r²SCAN with semicore states run on amorphous phase of InGaZnO4 (3 K/ps quench), O atom (bonded to 1 In, 2 Ga and 1 Zn at 1.89 to 2.45 Å), defect-free, quenched sample 4 (remark: such values missed their lab check; a learned potential made the glass) finished: ¹⁷O QCC (C_Q) = 3.11 MHz
HSE run on Cl-for-O substitution in amorphous Ga-Zn oxide with 1 Ga to every 2 Zn, at an O site originally bonded to Zn at 1.90 Å, Zn at 1.92 Å, Zn at 1.95 Å, Zn at 2.04 Å, Fermi level at the conduction band minimum, against ½Cl2 and ½O2 (remark: a learned potential made the glass; not checked against measurements; one site in one model; includes a lasting rearrangement of the glass) finished: E_form, charge state +1 = 1.78 eV